| formula | case | theory | N–O bond length at the defect [angstrom] |
|---|---|---|---|
| monoclinic hafnium dioxide | Sr substituting for Hf neighboring N substituting for O, charge -1, at a 3-fold site of O, C1 symmetry | PBEsol at r2SCAN's lattice | 1.523 |
| monoclinic gallia | N interstitial, charge -1, at a 3-fold site of O, Cs symmetry | RPBE at r2SCAN's lattice | 1.427 |